First-principles data

When Cl in the asymmetric 52.2° Σ75 GB with boundary planes (3 -4 0) and (2 -11 10) in CsCl-structure RuAl (lowest-energy solute arrangement identified, 3.0 per nm²) is calculated with PBEsol (remark: not checked against measurements; the solute changed the boundary's structure; a lower structure may exist), the average segregation energy per impurity atom with respect to its preferred site in bulk RuAl (negative = favourable) is -4.34 eV. When a carbon interstitial defect in Al4Ca [I4/mmm] is calculated with r2SCAN (remark: may depend on the cell's size), the defect relaxation volume (180-site supercell) is 9.8 Å3 and the d_min(defect–Al) is 1.92 Å. When gaseous Zr(NMe2)3(O2CH) is calculated with PBE0-D3(BJ), the dipole moment is 0.72 D, the highest occupied molecular orbital eigenvalue, ε_HOMO is -6.07 eV, the calculated HOMO/LUMO gap, ΔE_H-L is 5.65 eV, the zero-point vibrational correction is 702.9 kJ mol⁻¹, the standard absolute molar entropy, 298 K is 599 J/(mol K) and the harmonic frequency of the mode with the highest IR intensity is 2973 cm⁻¹. We ran optB88-vdW//rev-vdW-DF2 on the elementary step AlH(CH3)2Br* + * → Al(CH3)2Br* + H* on Al3Ti(110) with Al termination (remark: this method puts whole depositions too far uphill; an adsorbate has partly split) and found that its energy change of the surface reaction, each species adsorbed on its own is 0.12 eV. When the reaction [Ti(H2O)6]³⁺ ⇌ [Ti(OH)(H2O)5]²⁺ + H⁺ in aqueous solution is calculated with r²SCAN-D4/SMD//B3LYP-D4 with no outer waters and a literature proton hydration energy (remark: the same calculation in ωB97M-V/SMD missed its lab check; the method's mean absolute error on like measurements is 4.0 log units), the ionisation constant pKa at 25 °C is -6.9. When YZn12 [I4/mmm] (at the r2SCAN equilibrium geometry) is calculated with HSE06, the G/A (ballistic) across (001) is 0.590 ×10¹⁵ S/m², the G/A (ballistic) across (100) is 0.380 ×10¹⁵ S/m², the G/A (ballistic) across (110) is 0.400 ×10¹⁵ S/m², the G/A (ballistic) across (101) is 0.549 ×10¹⁵ S/m² and the G/A (ballistic) across (111) is 0.521 ×10¹⁵ S/m². We ran PBE0-D3(BJ) on gaseous Si(NH2)2(NMe2)2 and found that its dipole moment is 0.09 D, its highest occupied molecular orbital eigenvalue, ε_HOMO is -6.00 eV, its calculated HOMO/LUMO gap, ΔE_H-L is 5.70 eV, its zero-point vibrational correction is 576.5 kJ mol⁻¹, its standard absolute molar entropy, 298 K is 463 J/(mol K) and its harmonic frequency of the mode with the highest IR intensity is 2975 cm⁻¹. We ran RPBE-D3//r²SCAN+rVV10 on GaCl3 adsorbed on OH-terminated amorphous SiO2 (4.1 OH nm⁻²) (adsorbed without dissociation, 0.69/nm²) (remark: the same calculation in r2SCAN+rVV10 missed its lab check; one small patch, and a learned potential made the glass; counts from the monomer, though the vapour can be largely dimers; the surface is metastable, as it has a lower form) and found that its ΔE_ads (negative means binding) is -1.05 eV. We ran ωB97M-V//ωB97X-D3(BJ) on an intermediate minimum on the potential energy surface for the gas-phase ligand exchange Al(CH3)3 + AlH3 → AlH(CH3)2 + AlH2(CH3) (singlet, both breaking and forming bonds present) (remark: not checked against measurements) and found that its relative enthalpy at 298 K (vs. separated reactants) is -114.8 kJ mol⁻¹. When wurtzite Zn0.67Mg0.33O:Sn with 4.17% cation-site substitution and 4.17% of cation sites vacant for charge compensation (unstressed, disorder represented by a single Zn28Mg16Sn2O48 quasirandom cell) is calculated with r2SCAN (remark: not checked against measurements), the longitudinal sound velocity v_33^D is 5.62 km/s. We ran HSE06 on r²SCAN geometries on an O atom (neighbours Ga at 1.85 Å (which has 4 O), Zn at 2.07 Å (5 O), In at 2.09 Å (5 O); 2.71 Å from the defect) at an O vacancy (charge +1; the missing O was bonded to 2 In, 1 Ga and 1 Zn; nearest metals In at 2.1 Å, Zn at 2.2 Å, In at 2.4 Å, Ga at 3.0 Å and Zn at 3.1 Å) in amorphous mixed oxide of indium, gallium and zinc in the atomic proportions 1:3:2 (remark: not checked against measurements; a learned potential made the glass; this form is never the stable one in HSE06) and found that its isotropic hyperfine interaction constant of the ¹⁷O nucleus is -89.0 MHz, its ¹⁷O hyperfine principal value (smallest in magnitude) is -80.0 MHz, its principal ¹⁷O hyperfine coupling constant of intermediate magnitude is -81.0 MHz and its largest-magnitude principal component of the oxygen-17 hyperfine interaction is -107 MHz. When hydroxylated monoclinic HfO2(-111), with 2.3 terminal OH and 2.3 bridging OH per nm², after replacing 0.8 OH per nm² by Cl (surface unit cell of 1.31 nm²) is calculated with r²SCAN+rVV10 (remark: from a provisional projection), the arithmetic mean of the Cl-Hf ICOHP over added Cl atoms bonded to 1 Hf is -3.60 eV and the average Cl–Hf ICOBI of added Cl atoms coordinated to 1 Hf is 0.55.